DFT results

V2WMo2 (R-3m), (10-11) surface, 3.6 Å film | DFT-HSE06 | calculated Eg 0.00 eV